Calculated properties

Na2Te in P63/mmc, against: water / DD-RSH-CAM / computed Eg (DD-RSH-CAM): 3.49 eV
CsKLi4SSe2 in No. 12 / DD-RSH-CAM / computed Eg (DD-RSH-CAM): 4.30 eV